DFT results

Task: estimate the PET-OMat-S (machine-learned potential) result for Au2 Ba1 Sn2 in P4/nmm.
Answer: ΔEf -0.62 eV per atom

Task: estimate the DFT (r2SCAN) result for an Ag atom occupying a Rh lattice site in Al5 Rh1 in I4/mcm (25% Ag doping).
Answer: cell length a 6.410 angstrom, c lattice constant 9.788 angstrom, average nearest-neighbor distance at the 10-coordinate dopant site 2.683 angstrom and relative change in mean atomic volume 1.965 %

Q: What does HSE12s give for Ga1 Ge3 Ir4 Y2 in P-4m2?
A: The electronic DOS in a window of about ±0.4 eV centered on the Fermi energy is 0.432 states/eV per atom.

Task: estimate the N12 result for an Al atom occupying a Ga lattice site (site 2 of 2) in Ga3 O2 Sc9 in P-3m1 (1 out of 6) (remark: doubtful: it includes the strain energy of another functional's geometry).
Answer: substitution energy E_sub 0.41 eV

Q: What does SevenNet-0 (machine-learned potential) give for Ba2MgF6 in I4/mmm (remark: without LO-TO splitting)?
A: The highest phonon wavenumber at q = 0 (without LO–TO splitting) is 522 cm⁻¹.

Task: estimate the DFT-PBEsol result for a S atom occupying a P lattice site (site 1 of 3) in As3 Nb1 P3 Ta5 in P3m1 (1 out of 9).
Answer: substitution energy E_sub -0.17 eV

Task: estimate the hybrid DFT (HSE06) result for a neutral Na interstitial in NaTi5Se8 in C2/m (28-atom cell, from the pure elements) (remark: doubtful: it includes the strain energy of another functional's geometry).
Answer: formation energy -0.45 eV

Q: What does TPSS give for Pb substituting for Si (site 1 of 8) in GeSi8C in R3m (1 in 32)?
A: The electronic DOS in a window of about ±0.4 eV centered on the Fermi energy is 0.099 states/eV per atom.

Q: What does HSE12 give for a 2D sheet of S1 Se1 Sn1?
A: The conduction band minimum below the vacuum level is 4.98 eV.

Task: estimate the MACE-MPA-0 (machine-learned potential) result for Cr1 Rh4 Ti5 in P4/mmm.
Answer: incompressibility 179 GPa

Task: estimate the DFT-PBEsol result for neutral Ir on the Zn site in Fe2 Ir1 Zn1 in Cmmm (32-atom cell, chemical potentials of the pure elements).
Answer: formation energy 0.07 eV

Task: estimate the DFT (r2SCAN) result for a neutral Sn vacancy defect in Sn1 Ta3 in P4/mmm (32-atom supercell).
Answer: electronic DOS in a window of about ±0.4 eV centered on the Fermi energy 0.664 states/eV per atom

Q: What does DFT (r2SCAN) give for the Co4 Ni1 Pd2 Pt3(110) surface in P4/mmm (7.5 Å thick)?
A: The workfunction is 4.94 eV.

Task: estimate the WC result for a neutral O vacancy defect (site 5 of 5) in Mn1 O5 Si1 Zn1 in P-1 (32-atom supercell) (remark: not the ground state).
Answer: total spin moment per cell 14 μ_B and maximum local spin moment 3.638 μ_B

Q: What does r2SCAN+rVV10 give for the Au1 La1 O3(100) surface in P21/m (3.8 Å thick)?
A: The E_surf is 0.77 J/m^2.

Measurements on U3Si (I4/mcm) find a band gap of 0 eV (metallic, no gap).
Task: estimate the HSE03 result for tetragonal triuranium silicide.
Answer: theoretical band gap 0.00 eV